DFT-HSE06 run on CuPt4Ta3 (space group Pmmm) finished: density of states within about 0.2 eV of the Fermi level = 0.431 states/eV per atom, shear modulus (Hill average) = 99.81 GPa, Young's modulus (Hill average) = 264.5 GPa, Poisson's ratio (Hill average) = 0.325, longitudinal speed of sound in a polycrystal = 4.557 km/s, transverse speed of sound in a polycrystal = 2.321 km/s
DFT-r2SCAN run on Ir2TaZr5 (space group P-4m2), on the lattice of Ti5TaIr2 finished: density of states within about 0.2 eV of the Fermi level = 0.832 states/eV per atom
DFT-PBEsol run on LaLuS3 (space group Cmcm) finished: formation energy = -2.19 eV/atom
r²SCAN+D4 run on GaAuS2 (space group I-42d) finished: formation energy = -0.50 eV/atom
SevenNet-l3i5 (machine-learned potential) run on MoTiGe2Si2 (space group Amm2) finished: bulk modulus = 139 GPa
HSE12+SOC run on Al2RhNi (space group P3m1), on the lattice of NiCuAl2 finished: calculated band gap = 0.00 eV
DFT-PBEsol run on MgSi (space group P2_1/m) finished: density of states within about 0.2 eV of the Fermi level = 0.259 states/eV per atom, mean Fermi velocity = 6.762 10⁵ m/s, Drude plasma energy (mean over directions) = 4.460 eV, resistivity times mean free path, ρλ (mean over directions) = 20.16 10⁻¹⁶ Ω m²
HSE12s run on SnRu3Sc2 (space group Cmmm) finished: calculated band gap = 0.00 eV
DFT-HSE06 run on stannite ZnCu2SiTe4 (space group I-42m), -2.4% biaxial strain in the (100) plane finished: volume = 26.2 Å³/atom
DFT-r2SCAN run on LiKGeF6 (space group P312) finished: volume = 14.3 Å³/atom
HSEsol run on Sr2GaSi (space group Amm2) finished: volume = 28.7 Å³/atom
PBEsol+SOC run on W8Al3C (space group P422) finished: density of states within about 0.4 eV of the Fermi level = 0.624 states/eV per atom
DFT-r2SCAN run on CaCrMnP2 (space group I-4m2) (remark: doubtful: it relaxed to a cell whose proportions differ from the given one's by over 8%) finished: transverse speed of sound in a polycrystal = 3.285 km/s, elastic Debye temperature = 424.7 K
DFT-r2SCAN run on V2ScYO8 (space group I-4), +0.75% biaxial strain in the (001) plane finished: calculated band gap = 2.86 eV
DFT-r2SCAN run on zinc-blende beryllium sulphide, +1.5% biaxial strain in the (001) plane finished: density = 2.317 g/cm³, mean distance to the nearest neighbour = 2.123 Å, shortest distance from Be to its first shell of neighbours = 2.123 Å, longest distance from Be to its first shell of neighbours = 2.123 Å, strain normal to the (001) plane = -1.201 % [expt.: unstrained BeS (F-43m): density = 2.4 g/cm³ (298 K)]
DFT-HSE06 run on Sn2Pb2SeS2Te (space group Pmmm) (remark: doubtful: the cell and its end members may not have kept one structure) finished: energy of mixing from Pb2Sn2Se3Te and Pb2Sn2S3Te in the Pmmm structure = 11.51 meV/atom
PBE0 run on MgCsN3O6 (space group R3) finished: calculated band gap = 5.52 eV
rev-vdW-DF2 run on Bi2Zn2Ba (space group Fmmm) finished: density of states within about 0.4 eV of the Fermi level = 0.282 states/eV per atom
TM run on GaYO2S (space group P4mm) finished: hole mass (harmonic mean over directions) = 0.723 m_e
SevenNet-0 (machine-learned potential) run on Al3Ru4Ta (space group Pmmm) finished: volume = 14.2 Å³/atom
r²SCAN0 run on Ba2Mg2As2O (space group I4/mmm) finished: calculated band gap = 1.81 eV
evGW0@r²SCAN run on Ga2InBP4 (space group R3m), +1% biaxial strain in the (0001) plane, other dimensions held finished: calculated band gap = 0.93 eV
PET-MAD-S 1.6 (machine-learned potential) run on Cs3RbNa4Se2Te2 (space group I4mm) finished: bulk modulus = 18 GPa
r²SCAN+D3(BJ)-ATM run on ZnCu2I4 (space group I-42m), +2% uniaxial strain along [100] finished: volume = 30.7 Å³/atom